DFT results

Nb₃AgO₈ in Ibam, No. 72, point defect Co_{Nb}, 8j site at (0.24, 0.23, 0), in equilibrium with the host's decomposition products by r2SCAN with HSE06 band edges (remark: further charges may be stable) -> defect formation energy of the 0 charge state for EF at the valence band edge 2.76 eV, defect formation energy of the -1 charge state for EF at the valence band edge 3.58 eV, defect formation energy of the -2 charge state for EF at the valence band edge 4.72 eV, defect formation energy of the -3 charge state for EF at the valence band edge 6.67 eV
Ca2Nb2O7 in Fd-3m, O vacancy, site 8a at 0.12 0.12 0.12, in the growth that favours it most by r2SCAN with HSE06 band edges (remark: further charges may be stable; The perfect crystal gains by a distortion that a defect or a carrier set off in another calculation, so it is probably unstable at 0 K, and these numbers are for the undistorted form) -> defect formation energy of the +1 charge state for EF at the valence band edge -0.71 eV, defect formation energy of the 0 charge state for EF at the valence band edge 1.64 eV